Computed values

Task: estimate the r2SCAN meta-GGA result for Sr2N2F (space group C2/c).
Answer: mean Bader charge (Sr) 1.49 e, mean Bader charge (N) -1.04 e and mean Bader charge (F) -0.90 e

Q: What does r2SCAN+rVV10 give for C5H6NO7V3 (space group P21)?
A: The energy above hull is 144 meV/atom, the cohesive energy is 5.39 eV/atom and the density is 2.36 g/cm³.

Q: What does r2SCAN meta-GGA give for Pa₂VO₆ (space group #58)?
A: The hole mass (along b) is 6.5 m_e, the hole mass (along c) is 15 m_e and the hole mass (along a) is 31 m_e.

Task: estimate the r2SCAN meta-GGA result for Ca₄In₃ (space group #148).
Answer: interband ε2 (3 eV) 7.2 and interband ε2 (5 eV) 3.8

Task: estimate the r2SCAN meta-GGA result for BiIr4S8 (space group C2/m).
Answer: states at the Fermi level 0.035 per eV per atom

Task: estimate the r2SCAN+rVV10 result for ordered Cs₀.₂₅K₀.₅Li₀.₂₅Cl (space group #63).
Answer: quadrupole coupling size (K) 0.612 MHz, highest NQR line (K) 0.335 MHz, field gradient Vzz (Li) -0.038 ×10²¹ V/m², field gradient's asymmetry (Li) 0.68, quadrupole coupling size (Li) 0.037 MHz and highest NQR line (Li) 0.020 MHz

Task: estimate the r2SCAN meta-GGA result for HfTaGa₆ (space group #123).
Answer: shear modulus 94.5 GPa, Young's modulus 227 GPa, Poisson ratio 0.20, density 10 g/cm³, hydrostatic bulk modulus 128 GPa and universal anisotropy index 0.21

Q: What does r2SCAN meta-GGA give for Fe₃Co (space group #71)?
A: The nearest neighbours (Fe–Co) is 2.44 Å.

Q: What does r2SCAN meta-GGA give for CeGa₂Al₂ (space group #139)?
A: The interband ε2 (3 eV) is 22 and the interband ε2 (5 eV) is 8.8.

Q: What does r2SCAN+rVV10 give for C₅H₅CoN₂S₂ (space group #14)?
A: The hole mass (at 3° from [101]) is 2.9 m_e, the hole mass (at 10° from [10−1]) is 20 m_e and the hole mass (along b) is 23 m_e.

Q: What does r2SCAN+U give for Sr₃CuFe₂O₉ (space group #164)?
A: The states at the Fermi level per eV per atom of its element (Sr 4d) is 0.021, the states at the Fermi level per eV per atom of its element (Cu 3d) is 0.18, the states at the Fermi level per eV per atom of its element (Fe 3d) is 0.11 and the states at the Fermi level per eV per atom of its element (O 2p) is 0.51.

Q: What does r2SCAN meta-GGA give for Sr3Zn4Ga2 (space group C2/m)?
A: The formation energy is -0.4 eV/atom.

Task: estimate the r2SCAN meta-GGA result for Ca₂Ni₂Zn (space group #71).
Answer: states at the Fermi level per eV per atom of its element (Ca 3d) 0.33, states at the Fermi level per eV per atom of its element (Ni 3d) 0.43 and states at the Fermi level per eV per atom of its element (Zn 3d) 0.012

Task: estimate the r2SCAN+U result for Fr₂NaMo₃F₁₂ (space group #166).
Answer: site moments (Mo) 1.70 μB

Q: What does r2SCAN + SOC give for LiRa₂ReO₆ (space group #225)?
A: The valence spin splitting is 0.00 meV, the valence spin splitting coefficient α is 0.00 eV Å, the conduction spin splitting is 0.00 meV and the conduction spin splitting coefficient α is 0.00 eV Å.

Task: estimate the r2SCAN meta-GGA result for Ni₁₀Sn₅P₃ (space group #2).
Answer: plasma frequency 2.73 eV, rms Fermi velocity 3.26 ×10⁵ m/s, resistivity times mean free path 23.3 ×10⁻¹⁶ Ω m², lowest plasma frequency 2.21 eV, highest plasma frequency 3.19 eV and resistivity times mean free path along best axis 18.4 ×10⁻¹⁶ Ω m²